alpha-Al2O3 [R-3c, No. 167], platinum on the aluminum site, charge state -3, Pt relaxed off-center
functional: r2SCAN meta-GGA
Pt displacement from the ideal lattice site: 0.98 Å

amorphous In-Ga-Zn-O (In:Ga:Zn = 2:1:2), Zn atom (bonded to 5 O; 3.52 Å from the defect) at interstitial H (charge +1; as a hydroxyl; nearest metals Ga at 2.4 Å, Zn at 2.4 Å, Ga at 2.9 Å, Zn at 3.0 Å and In at 3.3 Å)
functional: LAK on r2SCAN geometries
remark: such values missed their lab check; a learned potential made the glass
⁶⁷Zn quadrupolar coupling constant C_Q: -14.5 MHz

uncovered (111) face of aluminum, band of the Al-Si stretch of Si bonded to Al and three C (mixed with the motion of the slab's own bonds; one mode per cell) at the reacting site after the step SiMe3(NMe2) → SiMe3* + NMe2*, cell covering 1.1 square nanometres
functional: DFT (PBEsol)
remark: not checked against measurements; the product may have lower forms
absolute IR intensity A per cell (E-field perpendicular to the surface): 3.4 km/mol

an O vacancy holding one H in amorphous In-Ti oxide (In:Ti = 5:1), charge +1, with H bonded to Ti at 1.84 Å, In at 2.12 Å, In at 2.18 Å, and 2.46 Å from the nearest O
functional: r2SCAN meta-GGA
remark: a learned potential made the glass; this method's wavenumbers just missed their lab check
highest harmonic vibrational frequency of H: 1396 cm^-1
Q_B(H): -0.52 e